DFT results

Q: What does HSEsol give for a (10-10)-oriented hexagonal MgScAu2 surface [P63/mmc] (film thickness 11.8 Å)?
A: The calculated bandgap energy is 0.00 eV.

Q: What does HISS+SOC give for a (100)-oriented slab of NbNiAs (thickness t ≈ 9 Å)?
A: The calculated bandgap energy is 0.00 eV.

Task: estimate the LDA (VWN) result for monoclinic SrCa3S2Cl4 [Pm] (remark: doubtful: it includes the strain energy of another functional's geometry).
Answer: formation energy referenced to the R-3m phases of Ca2SCl2 and Sr2SCl2 6.576 meV per atom

Task: estimate the MACE-MPA-0 (machine-learned potential) result for Sn2Ge3Se2Te3 [R3m].
Answer: polycrystalline shear modulus in the Voigt-Reuss-Hill approximation 10.13 GPa, VRH Young's modulus 26.84 GPa, elastic stiffness c11 63.99 GPa, elastic stiffness c12 20.91 GPa, elastic stiffness c13 18.98 GPa and elastic stiffness c33 21.72 GPa

Q: What does DFT-PBEsol give for the (110) surface of Ag2HgGeSe2Te2 [Fmm2] (12.3 Å film) (remark: doubtful: the cells may differ in a second way, such as a distortion that only some of them made, so their differences needn't come from the stated change)?
A: The valence band maximum below the vacuum level is 5.46 eV.

Q: What does N12 give for substitutional bismuth on the mercury site (Bi_Hg) (site 1 of 2) in tetragonal AgHg2BSe4 [I-4] (substitution level 1/8)?
A: The calculated energy separation between the highest filled and lowest empty states is 0.000 eV.

Task: estimate the DFT-r2SCAN result for a (001)-oriented tetragonal AlP surface [P42/mnm] (film thickness 15.6 Å).
Answer: valence band maximum below the vacuum level 5.78 eV

Task: estimate the DFT-r2SCAN result for a (010)-oriented slab of Ba3SnCl2 (thickness ≈ 10 Å, indices referred to the ordered cell, Ca substituted for the outermost Ba).
Answer: electron affinity 2.78 eV

Task: estimate the r2SCAN+D3(BJ) result for a neutral oxygen monovacancy (v_O) (next to 2 Ti and 1 V) in monoclinic Ti2VO5 [C2/c] (pure-element reservoirs, 32-atom supercell) (remark: doubtful: it includes the strain energy of another functional's geometry).
Answer: energy of formation 6.42 eV

Q: What does HISS give for a (010)-oriented orthorhombic Ga2Al3As4Sb surface [Imm2] (film thickness 6.1 Å) (remark: doubtful: it includes the strain energy of another functional's geometry)?
A: The surface energy per unit area is 0.84 J m-2.

Q: What does HSE12s give for an ultrathin sheet of rhombohedral CdBr2 [R-3m] (N = 2 layers)?
A: The calculated bandgap energy is 4.45 eV.

Task: estimate the rVV10 result for W substituting for Mo (next to 4 S and 2 Se) in Mo3VS4Se4 [Imm2] (1 in 6).
Answer: DOS near E_F (about ±0.4 eV) 0.336 states/eV per atom